- a-Si3N4 surface bearing 4.3 NH2 groups and 4.3 NH groups per nm², MoO2Cl2 adsorbed on a full inhibitor layer of 1,2-ethanedithiol (bound by ethanedithiol + NH2* → C2H5S2* + NH3; 3.4 per nm²), less one molecule per cell,, 1.16 nm² cell: optB88-vdW//r2SCAN+rVV10 (remark: not checked against measurements; one patch of a glass that a learned potential made; the reference layer relaxed to a lower form; the slab has a lower form) ΔE_ads for the molecularly adsorbed state (negative = stable) -0.89 eV